Within HSE06, a (001)-oriented film of Y6Ru5Ag (roughly 7 Å in thickness, a {110} face of the cubic parent, outermost ruthenium substituted with osmium) is found to have a density of states within about 0.2 eV of the Fermi level of 0.719 states/eV per atom.